Calculated properties

With ωB97M-V/SMD//B3LYP-D4 with no outer waters, we obtain for aqueous [WO2(C6H5O)(OH)(H2O)2] (distorted octahedral, singlet, ligand bound by 1 phenolic O; ligand, in any protonation state: phenolate) a q_IAO(W) of 2.05 e, an intrinsic atomic orbital charge on the phenolate ligand of -0.46 e, an IAO charge q(O_oxo), mean per ligand of -0.72 e, a hydroxide ligand IAO charge of -0.43 e, an average IAO charge per water ligand of 0.15 e and an IAO partial charge of the most positively charged hydrogen atom of 0.437 e.
Calculations on the uncharged aqueous species [WO2(H2PO4)(OH)(H2O)2] (distorted octahedral, singlet, ligand bound by 1 phosphoryl O, protonated at phosphoryl O ×2; ligand, in any protonation state: phosphate) with ωB97M-V/SMD//B3LYP-D4 with no outer waters yield a q_IAO(W) of 2.06 e, an intrinsic atomic orbital (IAO) charge of the H2PO4 ligand of -0.56 e, an IAO charge q(O_oxo), mean per ligand of -0.69 e, a hydroxide ligand IAO charge of -0.39 e, an average IAO charge per water ligand of 0.13 e and an IAO partial charge of the most positively charged hydrogen atom of 0.448 e.